DFT results

Within rev-vdW-DF2//r2SCAN+rVV10, the etch reaction GaF3(s) + CH3SH(g) → GaF2(SCH3)(g) + HF(g) of bulk GaF3 (space group R-3c) (remark: only r2SCAN+rVV10 has a lab check's verdict) is found to have an overall reaction energy per atom removed of 1.89 eV.
The etch reaction CuCl(s) + Hhfac(g) → Cu(hfac)(g) + HCl(g) of CuCl bulk (space group F-43m) was studied in RPBE//r2SCAN+rVV10 (remark: only r2SCAN+rVV10 has a lab check's verdict), where its overall reaction energy per atom removed equals 1.49 eV.